First-principles data

At the PBEsol on HSE06 geometries level, an N vacancy (charge +1; 3.2 Å into the amorphous Si3N4 from the interface; nearest its centre are Si at 1.5 Å, Si at 1.6 Å and N at 2.3 Å) in a stack of Si(001) with an overlayer of Si$_3$N$_4$ (remark: atoms' shifts narrowly missed their lab check; one small model of the interface) shows an initial-state N 1s binding-energy shift caused by the defect (one atom 3.1 Å from the defect's centre, the higher in value of 2 sorts there) of 0.67 eV, an initial-state Si 2p binding-energy shift caused by the defect (one atom 3.2 Å from the defect's centre) of 0.18 eV, an initial-state N 1s binding-energy shift caused by the defect (one atom 3.3 Å from the defect's centre, the lower in value of 2 sorts there) of 0.14 eV and an initial-state N 1s binding-energy shift caused by the defect (one atom 3.3 Å from the defect's centre, the higher in value of 2 sorts there) of 0.30 eV.

At the HISS level, a regular Si–Si linkage near the (001) Si/SiO$_2$ interface (model #2) (1.9 Å into the Si from interface 1, total charge 0, reaction: Si-Si + NH3 → Si-NH2 + H-Si) (remark: one path at one site in one model; an end point may not be fully relaxed; more than one step, with one saddle converged; not checked against measurements) shows an energy of the transition state relative to the neutral site alone and NH3 in the gas of 2.25 eV.

At the r2SCAN meta-GGA level, a Ga atom (bonded to 4 O; 3.05 Å from the defect) at interstitial H (charge -1; as a hydroxyl; nearest metals Ga at 2.4 Å, In at 2.5 Å, In at 2.6 Å, Ga at 3.1 Å and In at 3.2 Å) in a-InGaO (In:Ga = 1:1) (remark: such values missed their lab check; a learned potential made the glass; metals trap two of the electrons, and in HSE06 such forms are almost never as stable as charge +1; includes a lasting rearrangement of the glass) shows a quadrupole coupling C_Q of ⁷¹Ga of 19.4 MHz and a field-gradient asymmetry η of 0.70.

According to DFT (PBEsol), S diffusion along the Σ9 (221)[1-10] symmetric tilt grain boundary in fcc Ir (remark: the same calculation in r2SCAN missed its lab check) has an energy of the substitutional S above the most stable state of S there of 0.00 eV, an energy of the pair of substitutional S and a vacancy on Ir sites above the most stable state of S there of 0.76 eV and an energy of the S interstitial or interstitialcy above the most stable state of S there of 0.04 eV.